Simulation summary

| formula | symmetry | case | method | remark | result | experiment |
|---|---|---|---|---|---|---|
| LaIrSn3(100) | I4mm | film thickness 7.1 Å | HSE | - | electronic density of states near the Fermi level (within about 0.2 eV) 0.379 states/eV per atom | - |
| ScGe2 (scandium digermanide) | Cmcm | (001) slab, film thickness 7.6 Å | HISS | - | electronic density of states near the Fermi level (within about 0.2 eV) 0.391 states/eV per atom | - |
| Mo3Ag | Cmmm | (010) surface, 4.3 Å film | HSE | - | electronic density of states near the Fermi level (within about 0.2 eV) 0.594 states/eV per atom | - |
| Au4Cu3(100) | I4/mmm | film thickness 7.3 Å | r²SCAN | - | electronic density of states near the Fermi level (within about 0.2 eV) 0.294 states/eV per atom | - |
| MnNiGe | Pnma | (001) surface, 7.0 Å film | r²SCAN | - | electronic density of states near the Fermi level (within about 0.2 eV) 0.652 states/eV per atom; spin polarization around the Fermi energy -29.01 %; highest spin moment of any atom 4.091 μB | - |
| delta′-dititanium nitride(101) | - | film thickness 11.2 Å | HSE | - | electronic density of states near the Fermi level (within about 0.2 eV) 0.450 states/eV per atom | - |
| Rh5Cu | P4/mmm | - | HSEsol | - | electronic density of states near the Fermi level (within about 0.2 eV) 0.887 states/eV per atom | - |
| Mg6RhAg(100) | I4/mmm | film thickness 9.1 Å | HSE | - | electronic density of states near the Fermi level (within about 0.2 eV) 0.399 states/eV per atom | - |
| Mg2LaPt2 | I4/mmm | (100) surface, 10.2 Å film | r2SCAN+SOC | doubtful | electronic density of states near the Fermi level (within about 0.2 eV) 0.368 states/eV per atom | - |
| MnAu8Cu2(110) | C2/m | film thickness 7.7 Å | AM05 | - | electronic density of states near the Fermi level (within about 0.2 eV) 0.360 states/eV per atom; spin polarization around the Fermi energy -12.23 %; highest spin moment of any atom 4.078 μB | - |
| CrP (chromium(III) phosphide) | - | (100) surface slab, thickness ≈ 9 Å, Mo substituted for the outermost Cr | GGA-PBEsol | - | electronic density of states near the Fermi level (within about 0.2 eV) 0.909 states/eV per atom | - |
| RhPdZnGa(110) | P4mm | film thickness 10.7 Å | r²SCAN | - | electronic density of states near the Fermi level (within about 0.2 eV) 0.311 states/eV per atom | - |
| Ge3Te4 | C2/m | - | r2SCAN+SOC | - | electronic density of states near the Fermi level (within about 0.2 eV) 0.384 states/eV per atom | - |
| RuCo3(11-20) | P-6m2 | film thickness 5.1 Å | HISS | - | electronic density of states near the Fermi level (within about 0.2 eV) 0.216 states/eV per atom; spin polarization around the Fermi energy -9.95 %; highest spin moment of any atom 2.085 μB | - |
| ScGe3(001) | Cmcm | film thickness 5.7 Å | DFT-LDA | doubtful | electronic density of states near the Fermi level (within about 0.2 eV) 0.635 states/eV per atom | - |
| Zr2VTe6 | C2/m | sheet, 2 layers | rVV10 | - | electronic density of states near the Fermi level (within about 0.2 eV) 0.607 states/eV per atom; spin polarization around the Fermi energy 66.09 %; highest spin moment of any atom 1.601 μB | - |
| Pt5Cu6Zn | Immm | (001) surface, 17.1 Å film | r²SCAN | - | electronic density of states near the Fermi level (within about 0.2 eV) 0.460 states/eV per atom | - |
| Sc2Au2Zn3 | - | (100) surface slab, thickness t ≈ 9 Å (ordered-cell indices), Ag substitution at the outermost Au sites | GGA-PBEsol | - | electronic density of states near the Fermi level (within about 0.2 eV) 0.843 states/eV per atom | - |
| Ti5V3C2N2(010) | Cm | film thickness 10.2 Å | DFT-LDA | - | electronic density of states near the Fermi level (within about 0.2 eV) 0.807 states/eV per atom; spin polarization around the Fermi energy 7.47 % | - |
| TaPt | P4/mmm | (110) surface, 9.9 Å film | DFT-LDA | - | electronic density of states near the Fermi level (within about 0.2 eV) 0.817 states/eV per atom | - |
| Sc3CuO | Cmcm | - | r²SCAN | - | electronic density of states near the Fermi level (within about 0.2 eV) 0.833 states/eV per atom | - |
| NbW2Mo8 | C2/m | (100) surface, 11.2 Å film | GGA-PBEsol | - | electronic density of states near the Fermi level (within about 0.2 eV) 0.791 states/eV per atom | - |
| CoNi3 | R-3m | - | PBEsol+SOC | - | electronic density of states near the Fermi level (within about 0.2 eV) 1.232 states/eV per atom; highest spin moment of any atom 1.649 μB; maximum absolute local orbital moment 0.068 μB | CoNi3 (Fm-3m): ordered moment = 1.9 μB (for Co, neutron diffraction) |
| TiTaMoAl | P4mm | (110) surface, 4.6 Å film | r2SCAN+SOC | - | electronic density of states near the Fermi level (within about 0.2 eV) 1.001 states/eV per atom | - |